Simulation summary

Cs2Mo3As3 (space group P-6m2) by r2SCAN+rVV10 -> lightness in the CIE L*a*b* color space 71, colour parameter a* 2, colour coordinate b* 0.00, metric chroma C*ab 2
YIr2Al4 (space group Pnma, #62) by r2SCAN meta-GGA -> lightness in the CIE L*a*b* color space 80, colour parameter a* 0.00, colour coordinate b* 9, metric chroma C*ab 9
Ga3Ge (space group Fm-3m, #225) by r2SCAN meta-GGA -> lightness in the CIE L*a*b* color space 97, colour parameter a* 0.00, colour coordinate b* 0.00, metric chroma C*ab 0.00
Sr3Pd2Ag3 (space group Cmcm) by r2SCAN meta-GGA -> lightness in the CIE L*a*b* color space 77, colour parameter a* 0.00, colour coordinate b* 5, metric chroma C*ab 5
Ag8BiSe6 (space group R-3) by r2SCAN meta-GGA -> lightness in the CIE L*a*b* color space 68, colour parameter a* 0.00, colour coordinate b* -4, metric chroma C*ab 4
Ba2Ge2Bi (space group P4/mbm, #127) by r2SCAN+rVV10 -> lightness in the CIE L*a*b* color space 77, colour parameter a* -4, colour coordinate b* 6, metric chroma C*ab 7
MoFe2GaN (space group P4/mmm) by r2SCAN meta-GGA -> lightness in the CIE L*a*b* color space 78, colour parameter a* 2, colour coordinate b* 0.00, metric chroma C*ab 2
La2Ni2Pd5In (space group P4/mbm, #127) by r2SCAN meta-GGA -> lightness in the CIE L*a*b* color space 78, colour parameter a* 2, colour coordinate b* 2, metric chroma C*ab 3